Simulation summary

Compound  Symmetry  Functional  Volume [Å³ per atom]
Cd$_{4}$Se$_{3}$Te  R$\bar{3}$m, rhombohedral  DFT-PBEsol  23.4